Calculated properties

compound, space group, case, method, result
C12H8N4O2, C2/m, -, r²SCAN+D3(BJ), cell parameter a 7.942 Å; length of lattice vector b 6.154 Å; lattice parameter c 10.13 Å; mass density 1.633 g/cm3; mean nearest-neighbour distance 1.163 Å; conventional unit-cell parameter β 99.35 °
B₅AlP₅As, #156, -, DFT (LDA), density of states N(E) averaged over approximately E_F ± 0.4 eV 0.103 states/eV per atom
Sr3NiPtO6, R-3c, -, PET-OMat-S (machine-learned potential), mean atomic volume 14 Å^3/atom
TaRuCoGa, F-43m, -2% biaxial strain in the (111) plane, OFR2, mean atomic volume 13 Å^3/atom
CoPt2Al5, I4/mmm, -, PBEsol+DMFT, maximum long-time d-shell magnetic moment in the paramagnetic phase 0.117 μB; highest instantaneous on-site magnetic moment of the d electrons 1.367 μB; effective mass enhancement 1.121
C₁₄H₁₀, #4, at 2 GPa, r²SCANh, calculated band gap E_g 3.3 eV
CrRuCo₄Al₂, #166, -, DFT-r2SCAN, mass density 7.731 g/cm3; mean nearest-neighbour distance 2.465 Å; cell parameter a 4.065 Å; lattice parameter c 19.93 Å; mean distance between the ruthenium site and the 8 closest atoms 2.491 Å
Nb₂WMoO₈, #65, -, r²SCAN+D3(BJ), mean atomic volume 11 Å^3/atom